{"compound": "rhombohedral ZnAl", "space_group": "R-3m", "system": "interstitial H", "method": "r2SCAN meta-GGA", "binding energy of one added H atom [eV]": -0.76, "volume that one added H atom takes up [Å³]": 3.7, "change of the cell's net moment with one H atom added [μB]": 0.00}
{"compound": "MoGeSi", "space_group": "Pnma", "system": "interstitial H", "method": "r2SCAN meta-GGA", "binding energy of one added H atom [eV]": -1.11, "volume that one added H atom takes up [Å³]": 3.0, "change of the cell's net moment with one H atom added [μB]": 0.00}